PBE predicts that the (11-20) surface of SnGeSeTe (space group R3m) (8.3 Å film) (remark: doubtful: it includes the strain energy of another functional's geometry) has an E_surf of 0.18 J/m².
PBEsol predicts that a (100)-oriented Th2S3-type O3Ti2 surface (3.9 Å film) has an E_surf of 1.23 J/m².
Measurements on the (110) surface of InP (F-43m) find a surface energy of 0.86 J/m² (single crystal, (110) face, indentation bend fracture). r²SCAN gives a (110)-oriented cubic InP surface (space group F-43m) (16.9 Å film) an E_surf of 0.72 J/m².
PET-OMat-S+D3(BJ) (machine-learned potential) gives a (11-20)-oriented As3Ga2In3Sb2 surface (space group R3m) (8.6 Å film) an E_surf of 0.58 J/m².
PBE gives a (010)-oriented PdSi2Ti surface (space group P2_1/m) (7.0 Å film) (remark: doubtful: it includes the strain energy of another functional's geometry) an E_surf of 1.41 J/m².
PBE predicts that a (11-20)-oriented AsGaInN surface (space group R3m) (5.6 Å film) has an E_surf of 0.14 J/m².
MEAM (force field) gives a (100)-oriented Li4Mg surface (space group C2/m) (13.7 Å film) an E_surf of 0.42 J/m².
PBEsol gives a (11-20)-oriented wurtzite AlSb surface (13.0 Å film) an E_surf of 0.57 J/m².